We ran r2SCAN+D3(BJ) on Ag2Zn4AlGaSe8 (Amm2) and found that its electron effective mass m* is 0.12 m0.
When Cd4ZnSe5 (R3m) is calculated with DFT (r2SCAN), the electron effective mass m* is 0.10 m0.
When Sc4AlInN6 (Cmmm) is calculated with mTASK, the electron effective mass m* is 0.34 m0.
We ran vdW-DF-C09 on CdInLiSe3 (Cm) and found that its electron effective mass m* is 0.14 m0.
We ran optB88-vdW on MgCdTi2N4 (Pc) and found that its electron effective mass m* is 1.25 m0.
We ran hybrid DFT (HSE06) on zinc-blende MgSe (F-43m) and found that its electron effective mass m* is 0.20 m0.
We ran WC on Bi4Se4ICl3 (Pm) and found that its electron effective mass m* is 0.37 m0.
We ran N12 on PbCd3S4 (Cm) and found that its electron effective mass m* is 0.48 m0.
When Cs2HKO8Se2 (C2/m) is calculated with DFT (r2SCAN), the electron effective mass m* is 0.57 m0.
We ran DFT (r2SCAN) on B4CO4 (I-4) and found that its electron effective mass m* is 0.54 m0.
We ran DFT (r2SCAN) on ordered AlP0.8Sb0.2 (Cm) (remark: doubtful) and found that its electron effective mass m* is 0.33 m0.
We ran DFT-PBEsol on AgBi2FO3 (P2_1/m) and found that its electron effective mass m* is 0.89 m0.
When As2Sr3 (P-3m1) is calculated with DFT-PBEsol, the electron effective mass m* is 0.42 m0.
When AsSb3Se8 (Cm) is calculated with rev-vdW-DF2, the electron effective mass m* is 0.27 m0.
We ran DFT-PBEsol on MgSSeTe4Zn5 (Pm) and found that its electron effective mass m* is 0.12 m0.
When Cl6InLi2Rb (R-3) is calculated with DFT-PBEsol, the electron effective mass m* is 0.77 m0.
We ran DFT (r2SCAN) on InNO2 (P3_121) and found that its electron effective mass m* is 0.74 m0.
When As4O2SSe3 (Cm) is calculated with HSE06+D3, the electron effective mass m* is 0.40 m0.
We ran DFT (r2SCAN) on ordered Cs0.5K0.5OsF6 (R-3m) and found that its electron effective mass m* is 5.75 m0.
We ran DFT (r2SCAN) on ordered AgCdGaTe0.5Se2.5 (P1) and found that its electron effective mass m* is 0.08 m0.
We ran DFT (r2SCAN) on NNbO3Zr (P2_1) (remark: doubtful) and found that its electron effective mass m* is 2.26 m0.
When As3Ru4S4Sb (P1) is calculated with DFT (r2SCAN) (remark: doubtful), the electron effective mass m* is 1.72 m0.
We ran rVV10 on a sheet of CoSb2O3Br2 (P-1) (2 layers) (remark: not the ground state; doubtful) and found that its electron effective mass m* is 3.31 m0.
When ordered Li2ZnSi0.5Ge0.5S4 (C2) is calculated with DFT-PBEsol (remark: doubtful), the electron effective mass m* is 0.59 m0.
We ran TASK on Mg2AlGa3S4Se4 (P1) and found that its electron effective mass m* is 0.40 m0.
We ran HISS on a two-dimensional (2D) nanosheet of ordered InSe0.5S0.5 (Imm2) (2 layers) and found that its electron effective mass m* is 0.20 m0.
We ran optB88-vdW on Ag4Te4Ti (I-42m) and found that its electron effective mass m* is 1.19 m0.
When SrCuInSe3 (P21/m) is calculated with HISS+SOC, the electron effective mass m* is 0.18 m0.
We ran r2SCAN+D3(BJ)-ATM on a two-dimensional (2D) nanosheet of Cl6Li2Te (P-31m) (2 layers) and found that its electron effective mass m* is 1.08 m0.
When AsSbSr3 (Pmmn) is calculated with mBEEF, the electron effective mass m* is 0.54 m0.
We ran WC on OS2Sb2 (Cmc2_1) (remark: doubtful: it relaxed to a cell whose proportions differ from the given one's by over 8%) and found that its electron effective mass m* is 0.44 m0.
When RhTeBr (P3m1) is calculated with r2SCAN+D3(BJ), the electron effective mass m* is 0.86 m0.